When OH(ads) → H(ads) + O(ads) on Ir(111) with 9.7 O atoms per nm² preadsorbed (1.03 nm² cell) is calculated with harmonic transition-state theory on RPBE//rev-vdW-DF2 (remark: the layer rearranges into a higher form than its reference, and a lower one may exist; the barrier may be too high, as the path starts above the reactants' lowest state; the search may have missed a lower arrangement of the layer), the log10 of the forward rate coefficient in s⁻¹ at 200 °C is -6.1, the log10 of the forward rate coefficient in s⁻¹ at 300 °C is -2.9, the log10 of the forward rate coefficient in s⁻¹ at 400 °C is -0.7 and the log10 of the reverse reaction rate per site in s⁻¹ at unit coverages and 300 °C is 7.1.
We ran RPBE at r²SCAN's lattice on Si on the C site paired with a H interstitial defect in 4H-silicon carbide (4H polytype, charge +1, Cs symmetry, local vibrational mode: the highest of 3, mainly a stretch of Si-H) and found that its mode frequency (harmonic) is 2080 cm⁻¹.